First-principles data

With LDA, we obtain for FeAlO3 (R32) (at 2 GPa) a magnetic moment of 0.00 μB/atom. Experimentally, FeAlO3 (orthorhombic, Pna21) at ambient pressure has a saturation moment per atom of 0.08 μB (powder, approximate, spontaneous magnetization per Fe).

Calculations on monoclinic MnBr2 (C2/m) ((001) in-plane biaxial strain of -0.8%) with LDA yield a magnetic moment of 0.00 μB/atom.